With r²SCAN on r²SCAN+rVV10 geometries, we obtain for the reaction S-S + H2 → S-H + H-S of one molecule with one S-S bond in GeS$_{2}$ in non-crystalline form (arithmetic mean across 2 typical bonds) (remark: the same calculation in r2SCAN+rVV10 missed its lab check on reaction energies; a learned potential made the glass; many such bonds gave no path; at some sites it includes a lasting rearrangement of the glass) a reaction energy (from the free gas and the empty glass, negative if favourable) of -0.75 eV.
Calculations on PtF* + H* -> Pt* + HF* on platinum(111) with rev-vdW-DF2 (remark: this method puts whole depositions too far uphill) yield a reaction energy (each species adsorbed separately) of 0.43 eV.
With HSE06-D3(BJ)//r²SCAN+rVV10, we obtain for the reaction Ga-O-H* + Zr(NMe2)4 → Ga-O-Zr(NMe2)3* + HNMe2 (next cycle's ligand exchange; following O-H* + GaMe3 → O-GaMe2* + CH4 and then O-GaMe2* + H2O → O-GaMe(OH)* + CH4 and then O-GaMe(OH)* + H2O → O-Ga(OH)2* + CH4; the grafted Ga is bonded to one O and one OH of the surface) on α-cristobalite SiO2(101) with 4.9 single silanols per nm² (1.63 nm² cell) (remark: not checked against measurements; other bonds change too; the starting surface has a lower form) a reaction energy (from the separated reactants to the separated products) of -1.38 eV, a reaction energy (from the separated reactants to the adsorbed products, before desorption) of -3.13 eV and a desorption energy of the gaseous product of 1.74 eV.
With r²SCAN+rVV10//rev-vdW-DF2, we obtain for the reaction Rh(C2H4)(acac)* → Rh(C2H4)* + acac* on Rh(100) (acac: acetylacetonate) (remark: this method puts whole depositions too far uphill) a reaction energy (each species adsorbed separately) of 0.22 eV.
With rev-vdW-DF2, we obtain for the reaction CHCHCHCHCHCCHCH* → CHCHCCHCH* + CHCHCH* on Al/Cu-terminated η2-CuAl(001) (axes b < c < a) (remark: not checked against measurements) a reaction energy (each species adsorbed separately) of -0.22 eV.
With RPBE//r²SCAN+rVV10, we obtain for the etch step (*Si)GeF3 + HF(g) + H2O(g) → *SiH + GeF4(g) + H2O(g) (HF breaking the last Ge-Si back bond, with H2O as the proton's relay; once the site has reacted with 2 HF) on (2×1) Si$_{0.5}$Ge$_{0.5}$(100) with one hydrogen atom chemisorbed on each atom of the surface dimers (at the Ge atom initially coordinated to three F at 1.73, 1.75 and 1.75 Å and one Si at 2.39 Å, breaking the 2.39 Å bond, 1.22 nm² supercell) (remark: not checked against measurements; may include the relief of strain in an etched pit; one random arrangement of the alloy) a reaction energy (from the separated reactants to the separated products) of -0.34 eV, a reaction energy (from the separated reactants to the adsorbed products, before desorption) of -0.16 eV and a desorption energy of both gaseous products of -0.18 eV.
With RPBE//rev-vdW-DF2, we obtain for the reaction Si2H6* → 2 SiH3* on Mo(321) precovered with 10.8 F per nm² (1.11 nm² cell) (remark: not checked against measurements; an adsorbate has partly split; an adsorbed state may be short-lived; it may split as it lands; the layer rearranges into a higher form than its reference, and a lower one may exist) a reaction energy (each species adsorbed separately) of -0.38 eV.
With r²SCAN on r²SCAN+rVV10 geometries, we obtain for the reaction Al-O + HF → Al-F + H-O of one molecule with one Al-O bond in MgAl$_{2}$O$_{4}$ in non-crystalline form (one site chosen for a low-lying TS, bond length 1.84 Å, attacked Al neighbors: 5 O, leaving O neighbors: 2 Al + 1 Mg, angles to the bond: 94°, 141°) (remark: the same calculation in r2SCAN+rVV10 missed its lab check on reaction energies; a learned potential made the glass; other bonds change too; the search is unsure in glasses with a metal; the attacked bond doesn't fully break) a reaction energy (from the free gas and the empty glass, negative if favourable) of -1.22 eV.